Calculated properties

a bilayer of α-In2Se3 (fourfold side down) on α-In2Se3 (fourfold side up) in AcBbA AbBcA stacking (under a vertical pressure of 4 GPa, sites lettered from the bottom, anions in capitals) was studied in r2SCAN+rVV10 (remark: not checked against measurements; a layer's own planes slip at some shifts, so it may keep its form only by symmetry), where its energy (enthalpy) relative to AcBbA BcCaB stacking equals 351.23 meV per unit cell and its interlayer spacing between the facing atomic planes equals 3.400 Å.